First-principles data

Calculations on ordered Hf0.25Zr0.75O2 (I-42m, No. 121) (at 3 GPa) with DFT (PBE) yield a calculated E_gap of 4.23 eV.

With r2SCAN meta-GGA, we obtain for ordered AlP0.5As0.5 (R3m, No. 160) a calculated E_gap of 1.69 eV.

Calculations on GaAlS3 (Cc) (+1.5% biaxial strain in the (001) plane) with PBE0@PBE yield a calculated E_gap of 4.05 eV.

Calculations on MgCd3Zn2S6 (P3m1, No. 156) (+1% biaxial strain in the (0001) plane) with HSE06@PBE yield a calculated E_gap of 2.39 eV.

With DFT (PBEsol), we obtain for AuNiSb2 (P-3m1, No. 164) a calculated E_gap of 0.00 eV.

Calculations on Sr2InVO6 (P4/mmm) (on the lattice of Ba2InVO6) with DFT (PBEsol) yield a calculated E_gap of 0.00 eV.

Calculations on Sr3HfTi2O9 (P-3m1, No. 164) (+3% biaxial strain in the (0001) plane, other dimensions held) with DFT (PBEsol) yield a calculated E_gap of 1.98 eV.

With DFT-LDA, we obtain for Sc2AlN3 (P-3m1, No. 164) a calculated E_gap of 0.20 eV.

With HSE06 hybrid DFT, we obtain for ordered Ge0.875Si0.125 (Pmm2, No. 25) (remark: doubtful: the step to a band edge, which was taken from another method's bands, may not hold here) a calculated E_gap of 0.80 eV.

Calculations on ordered Sn0.5Ge0.5C3 (P-42m, No. 111) with DFT (PBEsol) yield a calculated E_gap of 0.73 eV.

With HSE06@PBE, we obtain for ordered AlAs0.25P0.75 (P-43m, No. 215) a calculated E_gap of 1.97 eV.

With PW91, we obtain for AuZr2 (I4/mmm, No. 139) a calculated E_gap of 0.00 eV.